Computed values

* alpha-Al2O3 (R-3c), Mo on Al's site, charge -1, spin 1, about C3 symmetry, nucleus: Mo with 6 O at 2.10 to 2.12 Å, part of the defect and with the most spin: r2SCAN on HSE06 geometries (remark: transition-metal guests' couplings missed their lab check; the orbital term is left out, and may be large) isotropic ⁹⁵Mo hyperfine coupling a 104 MHz, axial ⁹⁵Mo hyperfine coupling b (A∥ = a + 2b) 13.8 MHz